We ran r²SCAN on Hf2TcFe (space group Fm-3m) and found that its theoretical bandgap is 0.0 eV.

When RhIn₃ (space group P4₂/mnm, #136) is calculated with HSE06, the theoretical bandgap is 0.0 eV.

We ran r²SCAN on TiMn₆Ge₆ (space group P-62m, #189) and found that its maximum on-site magnetic moment is 3.52 μ_B, its μ_0M_s is 1.06 T, its unsigned degree of spin polarisation at EF is 20 % and its ferromagnetic stabilization energy relative to the lowest competing magnetic order is 23 meV per magnetic atom.

We ran r²SCAN on SrRhSn (space group P4/nmm) and found that its bulk modulus B is 52 GPa.

When YCu3Te3 (space group R-3) is calculated with r2SCAN+rVV10, the ρ is 6.71 g cm⁻³, the decomposition energy (negative if stable) is 45 meV atom⁻¹ and the atomization energy per atom is 4.06 eV per atom. Measurements on YCu3Te3 (trigonal, P-3) find a density of 6.4 g/cm³ (directly measured, not X-ray).

When NaLiPtZn (space group F-43m, #216) is calculated with r²SCAN, the volume per atom is 15 Å3/atom.

When W4Si8N16Se3 (space group P-1) is calculated with r2SCAN+rVV10, the ΔEf is -1.0 eV per atom.

When TlBiO2Br (space group P4/mmm) is calculated with r2SCAN+rVV10, the modulus of elasticity in shear is 22 GPa and the Young's modulus (Y) is 59 GPa.

We ran r²SCAN on CrB-type strontium monosilicide (space group Cmcm, #63) and found that its modulus of elasticity in shear is 33.6 GPa and its Young's modulus (Y) is 81 GPa.

When Pb₂NiWO₆ (lead nickel tungstate) (space group Fm-3m, #225) is calculated with r2SCAN+U, the net magnetic moment μ is 0.0 μB/atom.

We ran r²SCAN on NdFeNi₃B (space group Cmmm, #65) and found that its ΔEf is -0.3 eV per atom.

We ran r²SCAN on U₃As₂N₂ (space group R-3m, #166) (remark: the crystal is unstable) and found that its energy released on reaction with ice is 2.06 eV per molecule.